Compound; System; Functional; Remark; Result
gaseous Ir(MeCp)(chd); chd: 1,3-cyclohexadiene; PBE0-D3(BJ); -; "dipole moment (magnitude) 1.13 D; HOMO energy -5.67 eV; calculated H-L gap 5.47 eV; vibrational zero-point energy 624.0 kJ/mol; absolute entropy at 298 K and standard pressure 450 J/(mol K)"
gaseous Ga(C5H13N3)H3 (C5H13N3 has SMILES CN(C)C(=N)N(C)C); from the crystal with space group P21/c, 4 formula units per primitive cell; rev-vdW-DF2; -; "dipole moment magnitude 8.18 D; mean Ga–N bond distance 2.074 angstrom"
gaseous Hf(OMe)4(OH2); -; PBE0-D3(BJ); -; "total dipole moment 0.89 D; HOMO level -7.38 eV; calculated H-L gap 7.01 eV; zero-point correction 500.5 kJ/mol; S°_298 584 J/(mol K); harmonic wavenumber of the most intense infrared absorption 1221 cm^-1"
gaseous n-Si4H10; name: tetrasilane; ωB97M-V without VV10//ωB97X-D3(BJ); -; "permanent electric dipole moment 0.18 D; mean static electronic polarisability 18.3 Å^3"
gaseous SiCl2(CH2CH2CH3)(OB(OSiH3)2); -; ωB97X-D3(BJ); -; magnitude of the dipole moment 2.03 D
gaseous GeH4; from the crystal with space group P212121, 4 formula units per primitive cell; rev-vdW-DF2; -; "dipole moment magnitude 0.00 D; lowest normal-mode frequency (harmonic) 792 cm^-1"
gaseous Pd(triaz)2; triaz: 1,3-diisopropyltriazenido; PBE0-D3(BJ); -; "total dipole moment 0.16 D; HOMO level -5.98 eV; calculated H-L gap 4.93 eV; zero-point correction 1076.6 kJ/mol; S°_298 674 J/(mol K); harmonic wavenumber of the most intense infrared absorption 1407 cm^-1"
gaseous SnH3(OH); -; PBE0-D3(BJ); -; "total dipole moment 1.69 D; HOMO level -8.26 eV; calculated H-L gap 7.51 eV; zero-point correction 86.5 kJ/mol; S°_298 287 J/(mol K); harmonic wavenumber of the most intense infrared absorption 1935 cm^-1"
gaseous [Ti(NCO)4]2; -; PBE0-D3(BJ); -; "total dipole moment 0.04 D; HOMO level -8.94 eV; calculated H-L gap 5.02 eV; zero-point correction 288.7 kJ/mol; S°_298 809 J/(mol K); harmonic wavenumber of the most intense infrared absorption 2327 cm^-1"
two-atom system of uncharged B and Sb in free space; for the lowest state found, signed by the polarity of the antimony end; scalar-relativistic r²SCAN; -; "μ(R = 1.5 Å) 0.24 D; μ(R = 1.6 Å) 0.18 D; μ(R = 1.8 Å) 0.78 D; μ(R = 2 Å) 0.68 D"
gaseous Cu(NMe2)2; name: bis(dimethylamido)copper; ωB97M-V without VV10//ωB97X-D3(BJ); -; permanent electric dipole moment 0.00 D
gaseous Ta(CH3O)5; -; PBE0-D3(BJ); -; "dipole moment (magnitude) 0.88 D; HOMO energy -7.65 eV; calculated H-L gap 7.36 eV; vibrational zero-point energy 549.5 kJ/mol; absolute entropy at 298 K and standard pressure 581 J/(mol K)"
two-atom system of uncharged Te and Bi in free space; for the lowest state found, signed by the polarity of the bismuth end; scalar-relativistic r²SCAN; -; "μ(R = 0.4 Å) -1.25 D; μ(R = 0.45 Å) 1.11 D; μ(R = 0.5 Å) 1.21 D; μ(R = 0.6 Å) -0.58 D; μ(R = 0.7 Å) -0.18 D; μ(R = 0.8 Å) 0.96 D"
gaseous Zr(OMe)3(OtBu); -; PBE0-D3(BJ); -; "total dipole moment 0.26 D; HOMO level -7.48 eV; calculated H-L gap 7.17 eV; zero-point correction 653.9 kJ/mol; S°_298 612 J/(mol K); harmonic wavenumber of the most intense infrared absorption 1214 cm^-1"
gaseous ZrF2(NMe2); name: (dimethylamido)difluorozirconium; ωB97M-V without VV10//ωB97X-D3(BJ); -; permanent electric dipole moment 2.77 D
gaseous IrCp(CO)2; -; PBE0-D3(BJ); -; "total dipole moment 3.86 D; HOMO level -6.08 eV; calculated H-L gap 5.30 eV; zero-point correction 267.9 kJ/mol; S°_298 407 J/(mol K); harmonic wavenumber of the most intense infrared absorption 2074 cm^-1"
gaseous Zn(SiMe3)2; name: bis(trimethylsilyl)zinc; ωB97M-V without VV10//ωB97X-D3(BJ); -; permanent electric dipole moment 0.00 D
gaseous In(OEt)3; name: triethoxoindium; ωB97M-V without VV10//ωB97X-D3(BJ); -; permanent electric dipole moment 0.14 D
gaseous BMe2(SMe); -; PBE0-D3(BJ); -; "total dipole moment 1.48 D; HOMO level -7.24 eV; calculated H-L gap 6.97 eV; zero-point correction 305.9 kJ/mol; S°_298 361 J/(mol K); harmonic wavenumber of the most intense infrared absorption 1118 cm^-1"
gaseous SeOF2; name: difluorooxoselenium; ωB97M-V without VV10//ωB97X-D3(BJ); -; permanent electric dipole moment 2.93 D
gaseous Al(CH3CH(CH2)CH3)2F; -; PBE0-D3(BJ); -; "dipole moment (magnitude) 2.10 D; HOMO energy -7.18 eV; calculated H-L gap 6.77 eV; vibrational zero-point energy 642.9 kJ/mol; absolute entropy at 298 K and standard pressure 494 J/(mol K)"
an isolated pair of neutral F and Pt atoms; lowest electronic state found, positive if the Pt end is positive; scalar-relativistic r²SCAN; -; "μ(R = 0.25 Å) 1.12 D; μ(R = 0.3 Å) 1.68 D; μ(R = 0.35 Å) 1.64 D; μ(R = 0.4 Å) 1.33 D; μ(R = 0.45 Å) -1.97 D; μ(R = 0.5 Å) -2.66 D"
gaseous Al2(C3H7S)6 (C3H7S has SMILES CC(C)[S-]); from the crystal with space group P-1, 1 formula unit per primitive cell, an ordered model of a disordered crystal; rev-vdW-DF2; -; "dipole moment magnitude 0.00 D; mean Al–S bond distance 2.285 angstrom"
gaseous NiHCl; -; ωB97X-D3(BJ); -; magnitude of the dipole moment 2.62 D
two-atom system of uncharged As and Pd in free space; for the lowest state found, signed by the polarity of the palladium end; scalar-relativistic r²SCAN; -; "μ(R = 1.3 Å) 0.01 D; μ(R = 1.4 Å) 0.45 D; μ(R = 1.5 Å) 0.81 D; μ(R = 1.6 Å) 0.42 D; μ(R = 1.8 Å) 0.83 D; μ(R = 2 Å) 1.94 D"
gaseous HfMe(OMe); name: methoxo(methyl)hafnium; ωB97M-V without VV10//ωB97X-D3(BJ); -; permanent electric dipole moment 1.31 D
gaseous Mg(allyl)2; -; PBE0-D3(BJ); -; "total dipole moment 0.53 D; HOMO level -5.74 eV; calculated H-L gap 4.89 eV; zero-point correction 360.0 kJ/mol; S°_298 389 J/(mol K); harmonic wavenumber of the most intense infrared absorption 1563 cm^-1"
gaseous Pt(iPrCp)2; -; PBE0-D3(BJ); -; "total dipole moment 0.42 D; HOMO level -5.09 eV; calculated H-L gap 3.53 eV; zero-point correction 881.5 kJ/mol; S°_298 568 J/(mol K); harmonic wavenumber of the most intense infrared absorption 3125 cm^-1"
gaseous Y(MeCp); name: (methylcyclopentadienyl)yttrium; ωB97M-V without VV10//ωB97X-D3(BJ); a ground state's spin is unsure; permanent electric dipole moment 1.29 D
two-atom system of uncharged He and W in free space; for the lowest state found, signed by the polarity of the tungsten end; scalar-relativistic r²SCAN; -; "μ(R = 0.1 Å) 0.23 D; μ(R = 0.125 Å) 0.27 D; μ(R = 0.15 Å) 0.29 D; μ(R = 0.2 Å) 0.36 D; μ(R = 0.25 Å) 0.47 D; μ(R = 0.3 Å) 0.60 D"
gaseous SnMe2(NH2)2; -; PBE0-D3(BJ); -; "total dipole moment 0.71 D; HOMO level -6.58 eV; calculated H-L gap 6.01 eV; zero-point correction 320.8 kJ/mol; S°_298 410 J/(mol K); harmonic wavenumber of the most intense infrared absorption 506 cm^-1"
gaseous [InBr3]2; -; PBE0-D3(BJ); -; "total dipole moment 0.01 D; HOMO level -8.73 eV; calculated H-L gap 5.67 eV; zero-point correction 13.5 kJ/mol; S°_298 557 J/(mol K); harmonic wavenumber of the most intense infrared absorption 292 cm^-1"